| Formula | Case | Theory | Remark | Molecular adsorption energy (negative if bound) [eV] |
|---|---|---|---|---|
| amorphous SiO2 with 4.1 OH per nm² | trichloro(cyclopentadienyl)hafnium adsorbed on a full inhibitor layer of bis(dimethylamino)dimethylsilane (bound by SiMe2(NMe2)2 + H* → SiC4H12N* + C2H7N; 2.1 per nm²), 1.45 nm² cell | HSE06-D3(BJ)//r2SCAN+rVV10 | not checked against measurements; one patch of a glass that a learned potential made; the slab has a lower form | -0.86 |